With r²SCAN, we obtain for NiRhZn4 [C2/m] an energy of formation of -0.27 eV/atom.
Calculations on Ti₅Ge₃N [P6₃/mcm, no. 193] with r²SCAN yield a quadrupole coupling size (N) of 0.647 MHz and a highest NQR line (N) of 0.485 MHz.